When Ni2CoS6 (#14) is calculated with r²SCAN, the heat of formation is -0.43 eV per atom.
When Li2CuVO4 (Pna21) is calculated with r2SCANh, the heat of formation is -2.17 eV per atom.
When ThZrSe2S2 (#11) is calculated with r2SCAN+rVV10, the heat of formation is -1.84 eV per atom.
We ran r2SCAN+rVV10 on CrCl2 (I41/a) and found that its heat of formation is -1.43 eV per atom. In the lab, CrCl2 (Pnnm) shows a formation enthalpy of -395 kJ/mol, or -1.36 eV/atom (standard enthalpy).